Calculated properties

LAK on r2SCAN geometries run on amorphous multicomponent oxide with In, Ga and Zn cations in a mole ratio of 2:3:1, O atom (bonded to 2 In, 1 Ga and 1 Zn; 2.84 Å from the defect) at an O vacancy holding one H (charge +1; as H on metal; the missing O was bonded to 2 In, 1 Ga and 1 Zn; nearest metals Ga at 2.1 Å, In at 2.2 Å, Zn at 2.3 Å, In at 2.9 Å and Ga at 3.5 Å) (remark: such values missed their lab check; a learned potential made the glass) finished: ¹⁷O C_Q = 2.89 MHz
r2SCAN with semicore states run on amorphous multicomponent oxide with In, Ga and Zn cations in a mole ratio of 1:4:1, O atom (bonded to 2 Ga and 1 Zn at 1.82 to 1.98 Å) (the lower in coupling of 2 such), melt-quench model no. 3, without defects (remark: such values missed their lab check; a learned potential made the glass) finished: ¹⁷O C_Q = 5.40 MHz
HSE06 on r2SCAN geometries run on amorphous GaZnO_x (Ga/Zn = 5/1), O atom (bonded to 3 Ga; 3.77 Å from the defect) at an O vacancy holding one H (charge +1; as H on metal; the missing O was bonded to 2 Ga and 1 Zn; nearest metals Ga at 2.0 Å, Ga at 2.0 Å, Zn at 2.6 Å, Ga at 3.1 Å and Ga at 3.3 Å) (remark: such values missed their lab check; a learned potential made the glass) finished: ¹⁷O C_Q = 5.78 MHz
HSE06 on r2SCAN geometries run on amorphous InZnO_x (In/Zn = 1/2), O atom (bonded to 1 In and 3 Zn; 3.90 Å from the defect) at interstitial H (charge +1; as a hydroxyl; nearest metals In at 2.5 Å, In at 2.5 Å, In at 2.6 Å, In at 2.7 Å and In at 3.5 Å) (remark: such values missed their lab check; a learned potential made the glass; includes a lasting rearrangement of the glass) finished: ¹⁷O C_Q = 2.50 MHz
HSE06 on r2SCAN geometries run on amorphous InGaO_x (In/Ga = 2/1), O atom (bonded to 2 In and 1 Ga; 2.69 Å from the defect) at an O vacancy holding two H (charge +2; as one H on metal and a hydroxyl; the missing O was bonded to 4 In; nearest metals In at 2.1 Å, In at 2.2 Å, In at 2.5 Å, In at 2.6 Å and Ga at 3.6 Å) (remark: such values missed their lab check; a learned potential made the glass) finished: ¹⁷O C_Q = 6.35 MHz
LAK on r2SCAN geometries run on amorphous In-Ga oxide (In:Ga = 1:2), O atom (bonded to 2 In and 1 Ga; 2.41 Å from the defect) at an O vacancy (charge +2; the missing O was bonded to 2 In and 2 Ga; nearest metals In at 2.0 Å, Ga at 2.3 Å, Ga at 2.4 Å, In at 2.5 Å and In at 3.5 Å) (remark: such values missed their lab check; a learned potential made the glass; the sign means little, as η is near 1) finished: ¹⁷O C_Q = -4.95 MHz
r2SCAN with semicore states run on amorphous Ga-Zn oxide (Ga:Zn = 2:1), O atom (bonded to 2 Ga and 1 Zn at 1.79 to 1.97 Å), defect-free, quenched sample 7 (remark: such values missed their lab check; a learned potential made the glass; the sign means little, as η is near 1) finished: ¹⁷O C_Q = 5.19 MHz
HSE06 on r2SCAN geometries run on amorphous GaZnO_x (Ga/Zn = 1/1), O atom (bonded to 1 Ga and 2 Zn; 3.35 Å from the defect) at interstitial H (charge -1; as H on metal; nearest metals Zn at 1.6 Å, Zn at 2.0 Å, Zn at 3.2 Å, Ga at 3.2 Å and Zn at 3.5 Å) (remark: such values missed their lab check; a learned potential made the glass; usually not the lowest form at this charge; the sign means little, as η is near 1) finished: ¹⁷O C_Q = -3.16 MHz
HSE06 on r2SCAN geometries run on reduced-density amorphous InGaZnO4 (ρ = 5.53 g cm⁻³), O atom (bonded to 2 In and 1 Ga; 3.63 Å from the defect) at interstitial H (charge +1; as a hydroxyl; nearest metals In at 2.7 Å, In at 2.8 Å, In at 3.0 Å, Ga at 3.2 Å and Ga at 3.3 Å) (remark: such values missed their lab check; a learned potential made the glass; includes a lasting rearrangement of the glass) finished: ¹⁷O C_Q = 5.26 MHz
r²SCAN run on amorphous InGaO_x (In/Ga = 1/5), O atom (bonded to 3 Ga; 2.95 Å from the defect) at an O vacancy (charge +2; the missing O was bonded to 1 In and 2 Ga; nearest metals Ga at 2.4 Å, Ga at 2.6 Å, In at 2.6 Å, In at 3.0 Å and Ga at 3.1 Å) (remark: such values missed their lab check; a learned potential made the glass; includes a lasting rearrangement of the glass) finished: ¹⁷O C_Q = 6.09 MHz, asymmetry parameter η of the electric field gradient tensor = 0.33